DFT results

| Crystal | Space group | Functional | Refractive index n along [100] at λ = 589 nm | n (E ∥ b, λ = 589 nm) | Refractive index nc at 589 nm |
|---|---|---|---|---|---|
| orthorhombic NbGd3O7 | Pnma | r2SCAN shifted to the HSE06 gap | 2.10 | 2.17 | 2.13 |